With revTPSS, we obtain for Sr2CuO2Cl (R-3m, #166) a theoretical band gap of 2.51 eV.
Experiment gives Mn3Ir (Pm-3m) a band gap of 0 eV (L12 (AuCu3 type), metallic, no gap). Calculations on Mn3Ir (Pm-3m) with PBEsol+DMFT yield a theoretical band gap of 0.00 eV.
With MS0, we obtain for MgZr2Rh (P4mm, #99) a theoretical band gap of 0.00 eV.
Calculations on Zr2InZn (P4/mmm, #123) with HSE06 yield a theoretical band gap of 0.00 eV.
With WC, we obtain for TiPd2Cu (I4/mmm, #139) (fixed HfPd2Cu cell) a theoretical band gap of 0.00 eV.
With HSEsol, we obtain for Ti2Zn (P-62m) (on the lattice of Ti2Al) a theoretical band gap of 0.00 eV.
Calculations on MgScNi (I4mm, #107) with PBEsol yield a theoretical band gap of 0.00 eV.
Calculations on SnSi5C6 (C222, #21) with PBEsol yield a theoretical band gap of 1.32 eV.